1. InAl₅N₅P in #8, Hᵢ (q = 0), pure-element reservoirs, 36-atom supercell: r2SCAN+SOC energy of formation 2.2 eV
2. Au₁₄ZnIn in #123, Hᵢ (q = 0), pure-element reservoirs, 32-atom supercell: SevenNet-0 (machine-learned potential) energy of formation 0.6 eV
3. Tl₂Cu₂GeTe₄ in #42, V_{Te} (q = 0) (site 2 of 2), pure-element reservoirs, 36-atom supercell: LDA (remark: doubtful: it includes the strain energy of another functional's geometry) energy of formation 1.5 eV
4. GaAl₅PAs₅ in #146, V_{As} (q = 0) (site 1 of 3), pure-element reservoirs, 24-atom supercell: SCAN (remark: doubtful: it includes the strain energy of another functional's geometry) energy of formation 4.5 eV
5. Pb₆SSe₃Te₂ in #12, Se_{Pb} (q = 0) (site 2 of 2), pure-element reservoirs, 36-atom supercell: optB86b-vdW (remark: doubtful: it includes the strain energy of another functional's geometry) energy of formation 1.9 eV
6. Pt₅S₄Se₅Te in #156, S_{Pt} (q = 0) (site 4 of 5), pure-element reservoirs, 45-atom supercell: r2SCAN+D3(BJ)+SOC (remark: doubtful: it includes the strain energy of another functional's geometry) energy of formation 2.2 eV
7. LaYAuSi3 in Fmmm, neutral Y vacancy, 24-atom cell, from the pure elements: vdW-DF (remark: doubtful: it includes the strain energy of another functional's geometry) energy of formation 3.3 eV
8. ScPdAuAg in #119, Hᵢ (q = 0), pure-element reservoirs, 32-atom supercell: HSE06 (remark: doubtful: it includes the strain energy of another functional's geometry) energy of formation 0.1 eV
9. ScZrCu₁₀ in #47, V_{Cu} (q = 0) (site 1 of 5), pure-element reservoirs, 24-atom supercell: r2SCAN energy of formation 1.1 eV
10. TaSi₂C₃ in #119, V_{Si} (q = 0), pure-element reservoirs, 30-atom supercell: r2SCAN energy of formation 3.0 eV
11. TiCo₈ in #139, V_{Co} (q = 0) (next to 10 Co and 2 Ti), supercell of 27 atoms, under titanium-rich conditions: PBEsol (remark: doubtful) energy of formation 1.8 eV
12. RbFeGaF₆ in #149, V_{F} (q = 0), pure-element reservoirs, 27-atom supercell: r2SCAN energy of formation 5.2 eV
13. V₆PdAl in #200, Vac_{V} (q = 0), pure-element reservoirs, 32-atom supercell: PET-OMAD-S (machine-learned potential) energy of formation 2.5 eV
14. PdCuP₂O₇ in #5, V_{O} (q = 0) (site 1 of 4), pure-element reservoirs, 33-atom supercell: PBEsol (remark: not the ground state) energy of formation 3.6 eV
15. Na₂Li₂HfO₄ in #12, V_{O} (q = 0) (4-fold site), pure-element reservoirs, 27-atom supercell: HSE06 (remark: doubtful: it includes the strain energy of another functional's geometry) energy of formation 6.5 eV
16. TaW2S4Se2 in Cm, neutral S vacancy (site 2 of 4), 27-atom cell, from the pure elements: LDA (remark: doubtful: it includes the strain energy of another functional's geometry) energy of formation 3.9 eV